DFT results

Crystal & Space group & Method & Computed band gap [eV] \\
\hline
molybdenum tetraboride (MoB₄) & Immm, #71 & HSE06 & 0.00 \\